Computed values

We ran DFT (PBE) on ordered Ga₀.₆Al₀.₄Sb (I4̄m2, No. 119) and found that its lattice parameter a is 4.408 angstrom, its c is 31.01 angstrom, its D_calc is 4.805 g/cm^3 and its average nearest-neighbor distance ⟨dNN⟩ is 2.694 angstrom. When AgInMo₂O₈ (I4̄, No. 82) (5 GPa) is calculated with HSE06@PBE, the computed VBM–CBM gap is 2.50 eV. In the lab, AgInMo2O8 (phase not stated) shows an optical gap of 2.25 eV (powder, nanostructure, hydrothermal nanosheets, from absorption edge, UV-vis diffuse reflectance). When Ba₃HfTi₂O₉ (P4/mmm, No. 123) (9 GPa) is calculated with DFT (PBEsol), the ΔV/V is -4.512 %. We ran MACE-MPA-0 (machine-learned potential) on Ta₄FeTe₄Se₄ (F4̄3m, No. 216) (remark: not the ground state) and found that its compression modulus is 69 GPa. We ran DFT (r2SCAN) on a sheet of WS2 and found that its CBM effective mass is 0.29 m0. When MgZnIn₄O₈ (F4̄3m, No. 216) is calculated with vdW-DF-cx (remark: doubtful: it includes the strain energy of another functional's geometry), the ΔEf is -1.85 eV atom⁻¹. We ran HSE06@PBE on ordered Hf₀.₇₅Zr₀.₂₅O₂ (P4̄2m, No. 111) (+2% equibiaxial strain in (001)) and found that its computed VBM–CBM gap is 5.99 eV. When KMnBO3 (P63/mmc) is calculated with DFT (r2SCAN), the highest spin magnetic moment among all atomic sites is 4.560 μB. We ran DFT-LDA on ordered Ge₀.₂₅Si₀.₇₅ (R3m, No. 160) (-0.75% equibiaxial strain in (0001)) and found that its softest optical mode frequency at q = 0 (negative if unstable) is 94.71 cm⁻¹. When InGa₂N₃ (P3m1, No. 156) is calculated with PBEsol+D3(BJ) (remark: doubtful: it includes the strain energy of another functional's geometry), the ΔEf is -0.54 eV atom⁻¹. We ran DFT (PBEsol) on PtPd₂NiSi₄ (P4mm, No. 99) ((001) plane strained biaxially by -3.6%, remaining dimensions unchanged) (remark: doubtful: the k-mesh, or the interpolation on it, may be too coarse) and found that its electronic DOS in a window of about ±0.2 eV centered on the Fermi energy is 0.252 states/eV per atom. We ran SevenNet-l3i5 (machine-learned potential) on InAlN2 (Pmn21) and found that its atomic volume is 13.1 A^3/atom. We ran DFT (PBEsol) on LuCeSn₆ (P4/mmm, No. 123) and found that its electronic DOS in a window of about ±0.2 eV centered on the Fermi energy is 1.048 states/eV per atom, its spin polarisation near the Fermi level is 30.36 % and its highest spin magnetic moment among all atomic sites is 0.474 μB. We ran DFT (PBEsol) on Zr₂AgC (P6₃/mmc, No. 194) (keeping the Zr₂InC lattice) and found that its computed VBM–CBM gap is 0.00 eV. When TiTaAl4 (Amm2) (-2% uniaxial strain along [010]) is calculated with vdW-DF-C09, the electronic DOS in a window of about ±0.2 eV centered on the Fermi energy is 0.418 states/eV per atom. We ran WC on MoGeSi (I4mm, No. 107) (remark: doubtful: it includes the strain energy of another functional's geometry) and found that its ΔEf is -0.37 eV atom⁻¹. We ran DFT (PBEsol) on Li₄TaBiNb₂O₁₂ (R3, No. 146) (under uniaxial strain of -3% in the [0001] direction) and found that its atomic volume is 10.6 A^3/atom. When TaSiC2 (P63mc) is calculated with DFT (PBEsol), the ΔEf is 0.10 eV atom⁻¹. When TiSiO4 (P63mc) (+1% biaxial strain in the (0001) plane) is calculated with rigid-ion Morse (force field), the strain energy Es is 2.295 meV atom⁻¹ and the half-trace of the in-plane stress tensor (compression negative) is 1.864 GPa. We ran optB88-vdW on a sheet of PbTe and found that its average in-plane Young's modulus of the sheet is 40.58 N/m. When NaHSeO₄ (P2₁/c, No. 14) is calculated with SCAN (remark: doubtful), the reciprocal of the direction-averaged inverse hole effective mass is 6.471 m0. When Y₃Au₃Sb₄ (I4̄3d, No. 220) (+1.2% equibiaxial strain in (001)) is calculated with DFT (PBEsol), the reciprocal of the direction-averaged inverse hole effective mass is 0.882 m0, the strain energy Es is 3.208 meV atom⁻¹ and the half-trace of the in-plane stress tensor (compression negative) is 1.811 GPa. We ran PET-MAD-S 1.6 (machine-learned potential) on ordered W₀.₂₅Mo₀.₇₅N (C2/m, No. 12) ((100) plane strained biaxially by +2.4%, remaining dimensions unchanged) and found that its strain energy Es is 22.45 meV atom⁻¹ and its half-trace of the in-plane stress tensor (compression negative) is 14.60 GPa. When NiAs-type PtBi is calculated with DFT (PBE), the compression modulus is 107 GPa.